First-principles data

We ran r²SCAN+rVV10 on C₁₆H₁₃AuCl₄N₂ (Pc, #7) and found that its shortest H–C bond length is 1.08 Å, its shortest N–H bond length is 1.09 Å, its shortest N–C bond length is 1.33 Å, its smallest carbon–carbon separation d_min is 1.38 Å and its shortest Au–Cl bond length is 2.30 Å.
When K₂ScPuTe₄ (P2/m, #10) is calculated with r²SCAN+rVV10, the shortest Sc–Te bond length is 2.97 Å, the shortest Pu–Te bond length is 3.12 Å and the shortest K–Te bond length is 3.42 Å.
When Ca₂IrPt₃Si₄ (P4̄m2, #115) is calculated with DFT-r2SCAN, the shortest Pt–Si bond length is 2.42 Å, the shortest Ir–Si bond length is 2.45 Å and the shortest Ca–Pt bond length is 3.13 Å.
We ran r²SCAN+rVV10 on neptunium pentafluoride (NpF₅) (I4/m, #87) and found that its shortest Np–F bond length is 2.01 Å.
When NiMn2N2 (I4/mmm) is calculated with DFT-r2SCAN, the shortest Ni–N bond length is 1.87 Å and the shortest Mn–N bond length is 2.03 Å.
We ran DFT-r2SCAN on Na₅CaH₇ (Cmcm, #63) and found that its shortest Na–H bond length is 2.22 Å and its shortest Ca–H bond length is 2.24 Å.
We ran DFT-r2SCAN on Sr₈MgPt₂ (C2/m, #12) and found that its shortest Sr–Pt bond length is 3.17 Å and its shortest Sr–Mg bond length is 3.63 Å.
When SrYGa₃ (Cmcm, #63) is calculated with DFT-r2SCAN, the smallest gallium–gallium separation d_min is 2.46 Å, the shortest Y–Ga bond length is 3.04 Å and the shortest Sr–Ga bond length is 3.35 Å.
When YTa₂Fe₃ (P4/mmm, #123) is calculated with DFT-r2SCAN, the shortest Ta–Fe bond length is 2.56 Å and the shortest Y–Fe bond length is 3.00 Å.
When Fe4Ni5Pd2 (C2/m) is calculated with DFT-r2SCAN, the shortest Fe–Ni bond length is 2.36 Å and the shortest Fe–Pd bond length is 2.53 Å.
When ZrPdAuIn (F4̄3m, #216) is calculated with DFT-r2SCAN, the shortest Pd–In bond length is 2.89 Å, the shortest Zr–Au bond length is 2.89 Å and the shortest Zr–Pd bond length is 2.89 Å.
We ran DFT-r2SCAN on Ta₄CS₅ (C2/m, #12) and found that its shortest Ta–C bond length is 2.10 Å and its shortest Ta–S bond length is 2.44 Å.